Simulation summary

r²SCAN+rVV10 gives Na6BiH2Cl (space group R3, #146) a D_calc of 3.10 g/cm3 and an E_coh of 2.23 eV/atom. r2SCAN meta-GGA gives Sr2NiH4 (space group Pnma, #62) a D_calc of 4.23 g/cm3, an energy relative to competing phases of 3 meV/atom and an E_coh of 3.08 eV/atom. r2SCAN meta-GGA predicts that SrCu2O3 (space group Cmmm, #65) has a D_calc of 5.51 g/cm3, an energy relative to competing phases of 8 meV/atom and an E_coh of 4.56 eV/atom. DFT (PBE) predicts that Tl5Te2Br (space group I4/mcm, #140) has a D_calc of 7.93 g/cm3, an energy relative to competing phases of 1 meV/atom and an E_coh of 2.48 eV/atom. r2SCAN meta-GGA predicts that ThMnPdSi2 (space group P42/mmc, #131) has a D_calc of 8.43 g/cm3, an E_coh of 5.32 eV/atom and a N(E_F) of 0.451 per eV per atom. r²SCAN+rVV10 predicts that Ba3Cd2Sb4 (space group C2/m, #12) has a D_calc of 5.96 g/cm3, an energy relative to competing phases of -11 meV/atom, an E_coh of 3.24 eV/atom and a N(E_F) of 0.11 per eV per atom. r2SCAN meta-GGA predicts that LaPdSb (space group P63/mmc, #194) has a D_calc of 7.93 g/cm3, an energy relative to competing phases of -95 meV/atom and a N(E_F) of 0.18 per eV per atom. PBE+D3 gives BiAsBr5Cl (space group P-1, #2) a D_calc of 4.61 g/cm3. r²SCAN+rVV10 predicts that ordered RbI0.75Br0.25 (space group R-3m, #166) has a D_calc of 3.59 g/cm3, an energy relative to competing phases of 4 meV/atom and an E_coh of 2.92 eV/atom. r2SCAN meta-GGA gives CdBeTe2 (space group I-42d, #122) a D_calc of 5.55 g/cm3, an energy relative to competing phases of 23 meV/atom and an E_coh of 2.85 eV/atom. r²SCAN+rVV10 gives MnPS3 (space group C2/m, #12) a D_calc of 2.96 g/cm3, an energy relative to competing phases of -89 meV/atom and an E_coh of 3.92 eV/atom. r2SCAN meta-GGA gives TlRaAlF6 (space group P4/nmm, #129) a D_calc of 6.41 g/cm3, an energy relative to competing phases of 14 meV/atom and an E_coh of 4.94 eV/atom. DFT (PBE) predicts that MgIn3 (space group I4/mmm, #139) has a D_calc of 6.01 g/cm3, an energy relative to competing phases of 4 meV/atom, an E_coh of 2.15 eV/atom and a N(E_F) of 0.41 per eV per atom. r2SCAN meta-GGA gives Cd3AsI3 (space group Cm, #8) a D_calc of 4.93 g/cm3, an energy relative to competing phases of 13 meV/atom and an E_coh of 1.94 eV/atom. DFT (PBE) predicts that Ho2Al7 (space group C2/m, #12) has a D_calc of 4.95 g/cm3, an energy relative to competing phases of 29 meV/atom and a N(E_F) of 0.24 per eV per atom. DFT (PBE) gives Sr2Fe2N3 (space group C2/c, #15) a D_calc of 4.57 g/cm3, an energy relative to competing phases of -102 meV/atom, an E_coh of 4.71 eV/atom and a N(E_F) of 0.06 per eV per atom.